First-principles data

Mo₂V₂S₃Se₅ (P3m1), substitutional Bi impurity at the vanadium site (Bi_{V}) (next to 6 Se), substituted fraction x = 1/6; SevenNet-0 (machine-learned potential) (remark: doubtful: it includes the strain energy of another functional's geometry); substitution energy: 2.93 eV
Ti₆C₅F (C2/m), substitutional N impurity at the C site (N_{C}) (site 2 of 3), substituted fraction x = 1/20; SevenNet-l3i5 (machine-learned potential); substitution energy: -1.89 eV
Zn₂BiVO₆ (P-1), substitutional P impurity at the O site (P_{O}) (site 1 of 6), substituted fraction x = 1/24; LDA (remark: doubtful: it includes the strain energy of another functional's geometry); substitution energy: 6.32 eV
Sn₂Ge₃ (C2/m), substitutional In impurity at the Ge site (In_{Ge}) (site 2 of 3), substituted fraction x = 1/18; PET-MAD-S 1.6 (machine-learned potential); substitution energy: -0.13 eV
CoAl₁₁ (P-3m1), substitutional Ni impurity at the Co site (Ni_{Co}), substituted fraction x = 1/4; MACE-MPA-0 (machine-learned potential); substitution energy: -0.19 eV
Zr₂Ti₂VN₅ (R-3m), substitutional Hf impurity at the Zr site (Hf_{Zr}), substituted fraction x = 1/8; r²SCAN+SOC (remark: doubtful: the cells may differ in a second way, such as a distortion that only some of them made, so their differences needn't come from the stated change); substitution energy: -0.08 eV
spinel Mg₂GeO₄, substitutional Lu impurity at the Mg site (Lu_{Mg}), substituted fraction x = 1/8; MACE-MPA-0 (machine-learned potential); substitution energy: -0.55 eV
MgO2 (Pa-3), Br substituting for O, 1 in 32; SOGGA; substitution energy: 3.57 eV
tetradymite (Bi₂Te₂S) (R-3m), substitutional I impurity at the Te site (I_{Te}), substituted fraction x = 1/14; optB88-vdW (remark: doubtful: it includes the strain energy of another functional's geometry); substitution energy: -0.23 eV
Sb₂S₂Te (R3m), substitutional Ge impurity at the Sb site (Ge_{Sb}) (next to 3 S and 3 Te), substituted fraction x = 1/14; LDA (remark: doubtful: it includes the strain energy of another functional's geometry); substitution energy: 1.10 eV
fcc Ni, Rh substitutional (Rh_{Ni}), substituted fraction x = 1/27; r2SCAN; substitution energy: 0.09 eV
InGaSe2 (R3m), Cd substituting for Ga (site 1 of 2), 1 in 8; vdW-DF2; substitution energy: 0.57 eV
W2Rh9Ga (P4/mmm), In substituting for Ga, 1 in 4; PBEsol; substitution energy: 0.59 eV
TaW₃Se₆Te₂ (P-6m2), substitutional Nb impurity at the W site (Nb_{W}) (next to 3 Se and 3 Te), substituted fraction x = 1/9; r²SCAN-L (remark: doubtful: it includes the strain energy of another functional's geometry); substitution energy: -1.07 eV
BaZrO₃ (Imma), substitutional Ta impurity at the Zr site (Ta_{Zr}), substituted fraction x = 1/8; PBEsol; substitution energy: 1.99 eV
Ca2PtPdSn4 (Amm2), Au substituting for Pd, 1 in 4; r2SCAN; substitution energy: 0.77 eV